Computed values

When Li2Os2PbSnV2 (P-4m2, #115) is calculated with RPA@r²SCAN, the energy of mixing ΔE_mix (reference states: LiVOsSn and LiVOsPb, both in space group F-43m) is -0.734 meV per atom.